Simulation summary

rev-vdW-DF2 predicts that CN adsorbed on Rh(111) (in-plane cell area 1.01 nm²) has a surface work function at 15.9 adsorbates/nm² of 8.95 eV and a mean Bader charge per adsorbate at 15.9 per nm² of -0.25 e.
r2SCAN+rVV10 predicts that I-covered Pt(111) at a coverage of 5.0 I atoms/nm², starting from the clean surface (surface area of 0.80 nm² per cell) (remark: r2SCAN+rVV10's magnetism here may be an artefact; this method missed its lab check on level shifts) has an electronic work function of 4.45 eV and a work function change relative to the unmodified surface of -1.34 eV.
rev-vdW-DF2 predicts that ruthenium (0001) substrate carrying an adsorbed layer of atomic fluorine (in-plane cell area 1.02 nm²) (remark: a forced packing, past saturation) has a surface work function at 23.6 adsorbates/nm² of 8.67 eV and a mean Bader charge per adsorbate at 23.6 per nm² of -0.45 e.
rev-vdW-DF2 gives an adlayer of atomic Zn on Co(0001) (0.85 nm² cell) (remark: lies above a mixture of thinner and denser layers in rev-vdW-DF2) a surface work function at 4.7 adsorbates/nm² of 4.53 eV, a mean Bader charge per adsorbate at 4.7 per nm² of 0.10 e, a surface work function at 7.1 adsorbates/nm² of 4.53 eV, a mean Bader charge per adsorbate at 7.1 per nm² of 0.08 e, a surface work function at 9.4 adsorbates/nm² of 4.57 eV and a mean Bader charge per adsorbate at 9.4 per nm² of 0.07 e.
r2SCAN+rVV10 predicts that Ir lattice-matched in-plane to an Fe(100) substrate (2-ML overlayer) has an electronic work function (EWF) of 5.76 eV, a shortest adlayer–Fe(substrate) interatomic distance, first adlayer of 2.57 Å, a net Bader charge per atom of the first layer of -0.34 e, an absolute Hirshfeld spin moment per atom of the top layer of 0.61 μB and a d-band center of the topmost atomic layer (E<sub>F</sub> = 0) of -1.88 eV.
r2SCAN gives a free-standing 3.04 nm thick (110) film of Ta (Im-3m, cubic) (13-layer slab) (remark: this method missed its lab check on elements' work functions) a workfunction ϕ of 4.84 eV.
rev-vdW-DF2 predicts that CO adsorbed on Ir(111) (in-plane cell area 1.03 nm²) has a surface work function at 1.0 adsorbates/nm² of 5.81 eV, a mean Bader charge per adsorbate at 1.0 per nm² of -0.11 e, a surface work function at 3.9 adsorbates/nm² of 5.99 eV, a mean Bader charge per adsorbate at 3.9 per nm² of -0.11 e, a surface work function at 5.8 adsorbates/nm² of 6.11 eV and a mean Bader charge per adsorbate at 5.8 per nm² of -0.11 e.
rev-vdW-DF2 predicts that atomic Al on the Al-terminated Al<sub>3</sub>Ti(110) surface (in-plane cell area 1.4 nm²) (remark: lies above a mixture of thinner and denser layers in rev-vdW-DF2) has a surface work function at 8.6 adsorbates/nm² of 4.43 eV, a mean Bader charge per adsorbate at 8.6 per nm² of 0.00 e, a surface work function at 10.7 adsorbates/nm² of 4.26 eV, a mean Bader charge per adsorbate at 10.7 per nm² of -0.02 e, a surface work function at 12.9 adsorbates/nm² of 4.26 eV and a surface work function at 15.0 adsorbates/nm² of 4.27 eV.
rev-vdW-DF2 predicts that an adlayer of Cp on Co/Si-terminated CoSi<sub>2</sub>(110) (in-plane cell area 1.62 nm²) has a surface work function at 0.6 adsorbates/nm² of 4.61 eV, a mean Bader charge per adsorbate at 0.6 per nm² of -2.03 e, a surface work function at 1.2 adsorbates/nm² of 4.23 eV, a mean Bader charge per adsorbate at 1.2 per nm² of -2.18 e, a surface work function at 1.9 adsorbates/nm² of 3.78 eV and a mean Bader charge per adsorbate at 1.9 per nm² of -1.79 e.
r2SCAN+rVV10 gives initially bare Al(110), after adsorbing 4.4 I per nm² (0.90 nm² cell) (remark: this method missed its lab check on level shifts) an electronic work function of 4.46 eV and a work function change relative to the unmodified surface of 0.28 eV.
r2SCAN+rVV10 predicts that N-covered Cu(111) at a coverage of 6.1 N atoms/nm², starting from the clean surface (surface area of 0.66 nm² per cell) (remark: a rebuilt layer, which a real surface needn't reach; this method missed its lab check on level shifts) has an electronic work function of 4.90 eV and a work function change relative to the unmodified surface of -0.05 eV.
rev-vdW-DF2 gives lone Hf atom on a substrate-free pristine 1H-TaS<sub>2</sub> single layer (adsorbed state, 48-atom supercell of the sheet) a work function on the adatom side of the sheet of 5.04 eV.
rev-vdW-DF2 gives atomic H adlayer on Al/Sc-terminated Al<sub>3</sub>Sc(111) (in-plane cell area 1.16 nm²) a surface work function at 10.3 adsorbates/nm² of 4.08 eV, a mean Bader charge per adsorbate at 10.3 per nm² of -0.83 e, a surface work function at 13.8 adsorbates/nm² of 4.25 eV, a mean Bader charge per adsorbate at 13.8 per nm² of -0.77 e, a surface work function at 17.2 adsorbates/nm² of 4.11 eV and a surface work function at 23.2 adsorbates/nm² of 4.47 eV.
r2SCAN+rVV10 gives pseudomorphic Ni on Ag(111) (3 monolayers) an electronic work function (EWF) of 4.17 eV, a shortest adlayer–Ag(substrate) interatomic distance, first adlayer of 2.68 Å, a net Bader charge per atom of the first layer of 0.07 e, an absolute Hirshfeld spin moment per atom of the top layer of 1.02 μB and a d-band center of the topmost atomic layer (E<sub>F</sub> = 0) of -1.77 eV.
r2SCAN predicts that a free-standing 1.58 nm diameter [100] nanowire of PtAl (P2<sub>1</sub>3, cubic) (Al<sub>33</sub>Pt<sub>33</sub> per period, 66 atoms in total) (remark: this method missed its lab check on elements' work functions) has a workfunction ϕ of 4.59 eV.
PBEsol on rescaled r2SCAN geometries gives a free-standing 0.44 nm thick (11-20) film of WC (P-6m2) (3 atomic layers) (remark: this method missed its lab check on elements' work functions) a workfunction ϕ of 4.63 eV.
r2SCAN+rVV10 gives pseudomorphic Co on bare TiN(100) (3 monolayers) an electronic work function (EWF) of 4.24 eV, a shortest adlayer–N(substrate) interatomic distance, first adlayer of 1.91 Å, a net Bader charge per atom of the first layer of -0.06 e, an absolute Hirshfeld spin moment per atom of the top layer of 2.06 μB and a d-band center of the topmost atomic layer (E<sub>F</sub> = 0) of -1.69 eV.
r2SCAN+rVV10 gives a full inhibitor layer of CF3COOH (bound by CF3COOH → C2OF3* + O* + ½ H2) on pristine Mo(110) (lateral cell area 1.54 nm², 3.9 molecules per square nanometre) (remark: the first product reacted further) a vacuum level relative to the Fermi level, E<sub>vac</sub> − E<sub>F</sub> of 6.12 eV.
r2SCAN+rVV10 gives Nb lattice-matched in-plane to an Rh(111) substrate (2-ML overlayer) (remark: the slab's magnetism may be an artefact) an electronic work function (EWF) of 5.32 eV, a shortest adlayer–Rh(substrate) interatomic distance, first adlayer of 2.74 Å, a net Bader charge per atom of the first layer of 0.41 e, an absolute Hirshfeld spin moment per atom of the top layer of 0.00 μB and a d-band center of the topmost atomic layer (E<sub>F</sub> = 0) of 0.93 eV.
rev-vdW-DF2 gives an overlayer of CH<sub>3</sub> on the TiSi<sub>2</sub>(131) slab terminated by both Si and Ti atoms (Strukturbericht C54, bulk axes a < b < c) (in-plane cell area 1.11 nm²) (remark: the surface itself rearranges; at best metastable in rev-vdW-DF2) a surface work function at 11.8 adsorbates/nm² of 3.85 eV and a mean Bader charge per adsorbate at 11.8 per nm² of -0.64 e.
RPBE on rescaled r2SCAN geometries gives a free-standing 0.49 nm thick (110) film of ZrN (Fm-3m, cubic) (3-layer slab) (remark: this method missed its lab check on elements' work functions) a workfunction ϕ of 3.23 eV.
rev-vdW-DF2 predicts that a layer of F adatoms on the N-terminated ε-TaN(10-11) surface (in-plane cell area 1.12 nm²) has a surface work function at 10.7 adsorbates/nm² of 5.86 eV, a mean Bader charge per adsorbate at 10.7 per nm² of -0.69 e, a surface work function at 12.5 adsorbates/nm² of 6.18 eV and a mean Bader charge per adsorbate at 12.5 per nm² of -0.68 e.
r2SCAN predicts that a free-standing 1.12 nm thick (10-10) film of MoP (P-6m2, hexagonal) (8 atomic planes, different top and bottom terminations (top: P), ordered array of 9.7 Cl adatoms per nm² on the upper surface) (remark: this method missed its lab check on elements' work functions) has a work function Φ averaged over both faces of 4.58 eV.
r2SCAN on rescaled PBEsol geometries gives a free-standing 1.74 nm diameter [100] nanowire of CoAl (Pm-3m) (60 atoms per repeat, as Al30Co30) (remark: this method missed its lab check on elements' work functions) a workfunction ϕ of 4.30 eV.
RPBE on rescaled r2SCAN geometries gives a free-standing 1.78 nm thick (101) film of MoSi<sub>2</sub> (I4/mmm, tetragonal) (18-atomic-layer slab, Si-terminated on both sides, unrelaxed spacing of 0.99 Å to the subsurface Mo layer) (remark: this method missed its lab check on elements' work functions) a workfunction ϕ of 4.89 eV.
rev-vdW-DF2 gives an amidinate adlayer of MeC(NMe)2 on RhAl(110) terminated by both Al and Rh (1.77 nm² cell, Me-amd: N,N'-dimethylacetamidinate) a surface work function at 4.0 adsorbates/nm² of 2.47 eV and a mean Bader charge per adsorbate at 4.0 per nm² of -0.74 e.
rev-vdW-DF2 predicts that single Fe atom on freestanding 1H-TaS<sub>2</sub> monolayer with an S divacancy formed by removing the top and bottom S atoms of one column (adsorbed state, 46-atom supercell of the sheet) has a work function on the adatom side of the sheet of 5.83 eV.
r2SCAN+rVV10 predicts that pseudomorphic Pd on Ta(100) (1 monolayer) has an electronic work function (EWF) of 4.49 eV, a shortest adlayer–Ta(substrate) interatomic distance, first adlayer of 2.73 Å, a net Bader charge per atom of the first layer of -0.80 e, an absolute Hirshfeld spin moment per atom of the top layer of 0.00 μB and a d-band center of the topmost atomic layer (E<sub>F</sub> = 0) of -2.89 eV.
RPBE on rescaled r2SCAN geometries predicts that a free-standing 0.78 nm diameter [110] nanowire of Ag (Fm-3m, cubic) (8 atoms per unit cell) (remark: this method missed its lab check on elements' work functions) has a workfunction ϕ of 4.16 eV.
PBEsol on rescaled r2SCAN geometries predicts that a free-standing 0.77 nm thick (100) film of NiSi (Pnma, orthorhombic) (12-atomic-layer slab, Si-terminated on both sides, unrelaxed spacing of 0.87 Å to the subsurface Ni layer) (remark: this method missed its lab check on elements' work functions) has a workfunction ϕ of 4.87 eV.
rev-vdW-DF2 gives the CN adsorbate layer on the Si termination of HfSi(210) (axis convention b < c < a) (in-plane cell area 1.07 nm²) a surface work function at 5.6 adsorbates/nm² of 6.12 eV, a mean Bader charge per adsorbate at 5.6 per nm² of -0.93 e, a surface work function at 13.1 adsorbates/nm² of 8.05 eV and a mean Bader charge per adsorbate at 13.1 per nm² of -0.87 e.
PBEsol on rescaled r2SCAN geometries gives a free-standing 1.12 nm thick (110) film of W (Im-3m) (5 atomic layers) (remark: this method missed its lab check on elements' work functions) a workfunction ϕ of 4.88 eV.